1. monazite-type CaSeO4 (P21/c): r2SCAN shifted to the HSE06 gap refractive index at long wavelengths 1.75, electronic permittivity 3.06, refractive index at 589 nm 1.77, birefringence at long wavelengths 0.061, birefringence at 589 nm 0.064, Abbe number 55
2. Sc3Ir2Ag (P4/mmm): r²SCAN field gradient Vzz (Ag) 2.59 ×10²¹ V/m², field gradient's asymmetry (Ag) 0.00
3. LaMnAl3 (Pm-3m): r²SCAN bulk modulus 67 GPa
4. KLi(NH2)2 (Pnma): HSE calculated band gap 4.14 eV